PBEsol predicts that LaAlSe2 (space group Cm, no. 8) has an average Al-site bond length (3 nearest neighbors) of 2.556 Å.